First-principles data

## interface between amorphous La0.8Zr0.2O1.6 and 4H-SiC
DFT-r2SCAN results
remark: a learned potential made the glass
insulator density: 6.028 g/cm³
insulator's optical permittivity: 4.279

## Imm2 Cu2SnTe3(010) on P63/mcm Y5Si3(10-10)
r²SCAN+rVV10 results
work of separation: 2.25 J/m²
shortest distance across: 2.31 Å
contact potential: 1.67 eV

## Ti(10-10) (P6_3/mmc) on top of GdTaO4(010) (P2/c)
r²SCAN+rVV10 results
remark: this method failed a lab check: work of separation
work of separation: 2.19 J/m²

## In0.875Al0.125As0.25P0.75/InP heterojunction grown on InP(001)
HSE06 + spin-orbit coupling results
electron barrier from the first layer into the second: -0.049 eV
hole barrier from the first layer into the second: 0.079 eV
theoretical first layer's gap: 1.354 eV
theoretical second layer's gap: 1.384 eV

## Pd/GaN junction, Pd(001) on GaN(0001), with Be_Ga at the interface, 1.42×10¹⁴ per cm²
DFT-r2SCAN results
remark: a lone dopant may differ; an idealized interface; this method failed its lab check on Si and Ge
energy relative to the main interface site (in place of Ga, in the interior of GaN): 0.84 eV
energy relative to the main interface site (in place of Ga, in the fifth atomic layer of GaN): 0.41 eV
energy relative to the main interface site (in place of Ga, in the third atomic layer of GaN): 0.22 eV
energy relative to the main interface site (in place of Ga, in the first atomic layer of GaN): 0.00 eV

## Ge(111) contacted by VGe2
r²SCAN with HSE06 band edges results
electron barrier: 0.67 eV
hole barrier: -0.02 eV

## La2O3(0001) (P-3m1) on top of MgMoO4(110) (C2/m)
r²SCAN+rVV10 results
work of separation: 0.98 J/m²
shortest distance across: 1.97 Å
interface dipole: -0.25 eV

## TiSi(210) (Pnma) on top of LiOH(001) (P4/nmm)
r²SCAN+rVV10 results
shortest distance across: 2.05 Å
interface dipole: 3.02 eV

## AlGa3N4(010) (Cm) [wurtzite (11-20)] with a LaRh2(100) (Fd-3m) overlayer
r²SCAN+rVV10 with HSE06 band edges results
remark: this method failed a lab check: a barrier's change between two metals on one substrate
electron barrier: 1.68 eV
hole barrier: 2.06 eV

## LaOCl(001) (P4/nmm) on top of Mo2N(001) (I4_1/amd)
r²SCAN+rVV10 results
remark: this method missed its lab check
static permittivity of the film's bulk crystal along the normal: 10.5
electronic permittivity of the film's bulk crystal along the normal: 3.95

## film of Na2HgO2(001) (I4/mmm) on Ca3VN3(001) (Cmcm)
r²SCAN+rVV10 with HSE06 band edges results
valence offset (film less substrate): -1.02 eV
conduction offset (film less substrate): -0.14 eV

## LaRh2(110) (Fd-3m) on top of InAs(110) (F-43m)
r²SCAN+rVV10 results
shortest distance across: 2.35 Å
interface dipole: -0.69 eV